Calculated properties

At the r2SCAN level, half-Heusler LiZnSb shows a formation energy of -0.4 eV/atom.
At the r2SCAN level, chalcopyrite MgSiN2 shows a formation energy of -1.3 eV/atom.
At the r²SCAN+rVV10 level, Ga2Sn2O7 [P21/c] shows a formation energy of -1.8 eV/atom.
According to HSE06, Sr15Cu8CdO24 [C2] has a formation energy of -2.0 eV/atom.
At the r2SCAN level, KTiTaO5 [Pnma] shows a formation energy of -3.1 eV/atom.
According to r2SCAN, RhCu6 [R-3m] has a formation energy of 0.0 eV/atom.
According to r²SCAN+rVV10, CuC6N4H6 [P21/c] has a formation energy of 0.0 eV/atom.
At the r²SCAN0 level, Sr23CaZr4O32 [Cmmm] shows a formation energy of -3.2 eV/atom.
At the r2SCAN level, Y2Cd [P63/mmc] shows a formation energy of -0.2 eV/atom.
At the r²SCAN+U level, BiFeO3 [P4mm] shows a formation energy of -1.5 eV/atom.
According to r2SCAN, Fe64RhSi63 [Pm-3m] has a formation energy of -0.3 eV/atom.
At the r2SCAN level, Sr2FeAlO6 [Fm-3m] shows a formation energy of -2.6 eV/atom.
According to r2SCAN, Hf14ZrTaO32 [P1] has a formation energy of -3.7 eV/atom.
At the r²SCAN+rVV10 level, K2NiF4-type Ca2SiO4 [I4/mmm] shows a formation energy of -3.2 eV/atom. As measured, Ca2SiO4 (β (larnite), P21/c) has a formation enthalpy of -2255 kJ/mol (298.15 K).
At the r2SCAN level, La2InSi2 [Pbam] shows a formation energy of -0.8 eV/atom.
At the r2SCAN level, NaInSnO4 [Pnma] shows a formation energy of -1.9 eV/atom.
According to r2SCAN, chalcopyrite GaSb0.5As0.5 has a formation energy of -0.3 eV/atom.
At the r2SCAN level, Ti4CO5 [C2] shows a formation energy of -2.7 eV/atom.
At the r²SCAN+rVV10 level, SrBi2O4 [C2/m] shows a formation energy of -1.9 eV/atom.
According to rev-vdW-DF2, PtTe [R-3m] has a formation energy of -0.3 eV/atom.
At the r2SCAN level, rock-salt ZrC [Fm-3m] (no spin) shows a formation energy of -1.0 eV/atom. Measurements on ZrC (Fm-3m) find a formation enthalpy of -47.7 kcal/mol (298 K).
At the r²SCAN+rVV10 level, (H3O)4AgHfF12 [P-1] shows a formation energy of -1.7 eV/atom.
At the r2SCAN level, Ni4GeP [Pnma] shows a formation energy of -0.4 eV/atom.
At the optB86b-vdW level, 1T-NiTe2 [P-3m1] shows a formation energy of -0.2 eV/atom. Measurements on it find a formation enthalpy of -21 kcal/mol (298 K).